Computed values

DFT (r2SCAN) gives Pt_Al in AlGa₇As₈ (space group F4̄3m) (ordered alloy) (remark: this charge state isn't settled) a platinum Bader net charge at a total defect charge of +1 of -0.36 e.
r²SCAN+rVV10 predicts that Ptᵢ in wurtzite CdSe (space group P6₃mc) has a platinum Bader net charge at a total defect charge of +2 of 0.01 e, a platinum Bader net charge at a total defect charge of +1 of -0.22 e and a platinum Bader net charge at a total defect charge of 0 of -0.43 e.
r²SCAN+rVV10 gives Ptᵢ in t-Te (remark: this charge state isn't settled) a platinum Bader net charge at a total defect charge of +2 of -0.41 e.
DFT (r2SCAN) gives Pt on Zn's site in MgZn3Se4 (space group P-43m) (an ordered alloy) (remark: this charge state isn't settled) a platinum Bader net charge at a total defect charge of +1 of 0.19 e.
DFT (r2SCAN) predicts that Ptᵢ in WO₃ (space group P2₁/c) has a platinum Bader net charge at a total defect charge of +6 of 1.87 e, a platinum Bader net charge at a total defect charge of +5 of 1.76 e, a platinum Bader net charge at a total defect charge of +4 of 1.62 e and a platinum Bader net charge at a total defect charge of +2 of 0.92 e.